Simulation summary

We ran PBEsol on Ca2IrGaO6 (#12) and found that its density of states within about 0.4 eV of the Fermi level is 0.487 states/eV per atom, its spin polarisation near the Fermi level is -24.00 % and its largest spin moment on one atom is 0.867 μB.
When antimony-site gallium in ScNi2Sb (#225) (1 in 8) is calculated with PBEsol, the density of states within about 0.4 eV of the Fermi level is 0.527 states/eV per atom.
We ran r2SCAN+D3(BJ) on selenium-site antimony in 2H-NbSe2 (#194) (1 in 36) (remark: doubtful: the cells may differ in a second way, such as a distortion that only some of them made, so their differences needn't come from the stated change) and found that its density of states within about 0.4 eV of the Fermi level is 0.661 states/eV per atom.
We ran PBEsol on TiCuSb (I4/mmm) and found that its density of states within about 0.4 eV of the Fermi level is 0.627 states/eV per atom.
We ran HSE06 on neutral magnesium on the aluminum site in MgAg6Al (#123) (32-atom cell) and found that its density of states within about 0.4 eV of the Fermi level is 0.244 states/eV per atom.
We ran r2SCAN on LaY3Ru4Pb4Si4 (#8) and found that its density of states within about 0.4 eV of the Fermi level is 0.377 states/eV per atom and its energy of mixing from LaRuPbSi and YRuPbSi in the P21/m structure is 6.629 meV/atom.
When neutral hydrogen in an interstitial position in HfRh2Zn (#225) (32-atom cell) is calculated with r2SCAN, the density of states within about 0.4 eV of the Fermi level is 0.315 states/eV per atom.
We ran PBEsol on the neutral nickel vacancy (next to 2 Fe, 8 Ni and 2 Pt) in FePtPdNi5 (#47) (32-atom cell) and found that its density of states within about 0.4 eV of the Fermi level is 1.227 states/eV per atom, its spin polarisation near the Fermi level is -48.08 %, its net spin moment of the cell is 26.37 μB and its largest spin moment on one atom is 2.968 μB.